Computed values

compound	space group	theory	computed Eg [eV]
Mg2 Ni1	C2/m	DFT-HSE06	0.00